DFT results

| Formula | Space group | Case | Method | Closest yttrium–carbon distance, charge state +1 [angstrom] | Yttrium displacement from the lattice site in the +1 charge state [angstrom] | Closest yttrium–carbon distance, charge state 0 [angstrom] | Yttrium displacement from the lattice site in the 0 charge state [angstrom] | Closest yttrium–carbon distance, charge state -1 [angstrom] | Yttrium displacement from the lattice site in the -1 charge state [angstrom] |
|---|---|---|---|---|---|---|---|---|---|
| 3C-CSi | No. 216 | Y on the Si site | DD-RSH-CAM | 2.21 | 0.19 | 2.20 | 0.17 | 2.20 | 0.01 |